Task: estimate the DFT-PBEsol result for BaHfP2 (R-3m).
Answer: density of states within about 0.2 eV of the Fermi level 0.190 states/eV per atom and mean Fermi velocity 5.628 10⁵ m/s

Q: What does r²SCAN+SOC give for ZnCuAl (Ama2)?
A: The density of states within about 0.2 eV of the Fermi level is 0.128 states/eV per atom.

Q: What does DFT-PBEsol give for MgTiAuCu (F-43m) (keeping the MgTiAuAg lattice)?
A: The density of states within about 0.2 eV of the Fermi level is 0.623 states/eV per atom, the mean Fermi velocity is 3.563 10⁵ m/s, the Drude plasma energy (mean over directions) is 3.537 eV and the resistivity times mean free path, ρλ (mean over directions) is 15.55 10⁻¹⁶ Ω m².

Task: estimate the rev-vdW-DF2 result for Mn2Ge (P6_3/mmc) (-1% equibiaxial strain in (0001)).
Answer: density of states within about 0.2 eV of the Fermi level 0.970 states/eV per atom, spin polarisation near the Fermi level -22.22 %, largest spin moment on one atom 2.173 μB, energy relative to the unstrained cell 3.698 meV/atom and mean in-plane stress, positive in tension -4.428 GPa